Calculated properties

As1 Rh1 Zr1 (Pnma)
functional: DFT-HSE06
formation energy: -1.34 eV/atom

Ag1 Cu7 (P4/mmm)
functional: PET-OMat-S (machine-learned potential)
lowest optical phonon at the zone centre (negative if imaginary): 61.93 cm⁻¹

Ge5 La8 Te1 (I-4), neutral missing La atom (VLa) (9-fold site), supercell of 28 atoms
functional: DFT-r2SCAN
mean outward shift of the defect site's first shell of neighbours: -0.008 Å
largest shift of a host atom: 0.459 Å

Ba1 Ni1 O5 Y2 (Immm)
functional: HISS
remark: not the ground state
largest spin moment on one atom: 1.722 μB

Sr3SSe2 (P-3m1), (11-20) surface, 4.3 Å film
functional: DFT-HSE06
electron affinity: 1.89 eV

La1 Ni4 Sc1 (F-43m)
functional: HSEsol
density of states within about 0.4 eV of the Fermi level: 0.369 states/eV per atom

BaCaCu2Si2 (P-3m1), (11-20) surface, 6.1 Å film
functional: AM05
work function: 2.78 eV

Au1 Ca1 Cu1 Se4 Si1 (C2)
functional: DFT-PBEsol
mean distance from Au to its 2 nearest neighbours: 2.472 Å
mean distance from Cu to its 2 nearest neighbours: 2.353 Å

Sr2Au3Al6 (P31m), Ca substituting for Sr, 1 in 6
functional: DFT-PBEsol
density of states within about 0.4 eV of the Fermi level: 0.413 states/eV per atom

MnPt2Se6, neutral Pt vacancy in a sheet, 27-atom cell
functional: DFT-r2SCAN
remark: doubtful
ionization potential: 5.40 eV

As1 Ga1 Sn2 (I-42d)
functional: BEEF-vdW
density of states within about 0.4 eV of the Fermi level: 0.125 states/eV per atom

(11-20)-oriented C3 Si5 surface (P3m1), 4.8 Å slab
functional: DFT-r2SCAN
density of states within about 0.2 eV of the Fermi level: 0.104 states/eV per atom